First-principles data

crystal & space group & system & functional & remark & volume per atom [Å3/atom] \\
\hline
Ge5SiN8 & R-3m & -1.6% biaxial strain in the (0001) plane & DFT (PBEsol) & - & 9.4 \\
BaCuGaP2 & I-4m2 & +1% uniaxial strain along [100] & SevenNet-0 (machine-learned potential) & - & 21.1 \\
Al$_{5}$As$_{2}$P$_{3}$ & R3m & +4.5% (0001) biaxial strain & PET-MAD-S 1.6 (machine-learned potential) & - & 23.0 \\
iron monosilicide & Fm$\bar{3}$m & - & RPBE & not the ground state & 13.5 \\